According to HSE06//r2SCAN+rVV10, the reaction OH(surface) + HBr(g) → Br(surface) + H2O(g) on rearranged form of hydroxylated hexagonal La2O3(0001), with OH, after replacing 2.5 OH per nm² by Br (1.20 nm² cell) (remark: not checked against measurements; a rebuilt layer, which a real surface needn't reach) has an avg. reaction energy, zero to current coverage of -1.20 eV and an average ΔE of reaction over the coverage range from 0.8 per nm² to the present coverage of -1.01 eV.
At the harmonic transition-state theory on RPBE//rev-vdW-DF2 level, the reaction chain-C6* → 2 CCC* on Ir(211) (chain-C6: a chain of bare carbon atoms) (remark: a much lower path may exist) shows a log₁₀ of the forward rate constant kf (s⁻¹) at 200 °C of -3.3, a log₁₀ of the forward rate constant kf (s⁻¹) at 300 °C of -0.3, a log₁₀ of the forward rate constant kf (s⁻¹) at 400 °C of 1.9 and a log10 kb (s⁻¹ per site, unit coverages) at 300 °C of -5.1.
At the RPBE on r2SCAN+rVV10 geometries level, one Sn atom on substrate-free monolayer 1H-WS2 with one vacant W site (remark: not checked against measurements; a trap on the path costs more to leave; leaving the opening costs more) shows a cross-layer diffusion barrier starting at the landing site of 1.18 eV.
At the RPBE + dilute-defect thermodynamics level, Al vacancy in Al3Zr (I4/mmm) (site of multiplicity 4 and symmetry mmm., D023 structure) (remark: the same calculation in r2SCAN missed its lab check on diffusion in compounds) shows an Arrhenius formation energy at 300 °C at exact stoichiometry of 1.52 eV, an effective formation energy at 300 °C with 0.2 at.% excess Al of 1.98 eV and an effective formation energy at 300 °C with 0.2 at.% excess Zr of 1.16 eV.
According to scalar-relativistic Hartree-Fock, a single gas-phase pair of neutral Ge and Y atoms (lowest electronic state found, spin-unrestricted) (remark: unlike r2SCAN's) has a 2M_S at R = 0.3 Å of 3, a 2M_S at R = 0.35 Å of 3, a 2M_S at R = 0.4 Å of 3 and a 2M_S at R = 0.8 Å of 3.
At the B2GP-PLYP-D3(BJ)//ωB97X-D3(BJ) level, the gas-phase dissociative electron attachment e⁻ + Sr(allyl)2 → Sr(allyl) + allyl⁻ (remark: not checked against measurements) shows a thermochemical onset at 0 K of 1.96 eV.
According to hybrid DFT (HSE06), (Y, Nb) co-doped monoclinic ZrO2 (P21/c) with 12.5% Y and 12.5% Nb on the cation sites (stress-free, one quasi-random Zr24Y4Nb4O64 cell) (remark: not checked against measurements) has a calculated band gap (counting any defect levels) of 4.50 eV.
According to CCSD(T)//ωB97X-D3(BJ), the gas-phase dissociation MoO2Cl(OEt) → MoOCl(OEt) + O (remark: not checked against measurements; some of this molecule's thresholds have a large triples correction) has a bond cleavage energy at 0 K of 6.43 eV.